Calculations on the reaction O-H* + Si2H6 → O-SiH2(SiH3)* + H2 (first ligand exchange) on α-cristobalite SiO2(101) with 4.9 single silanols per nm² (1.63 nm² cell) with r2SCAN+rVV10 yield a calculated post-reaction bandgap of the thin slab with surface states included and any volatile product desorbed of 5.79 eV.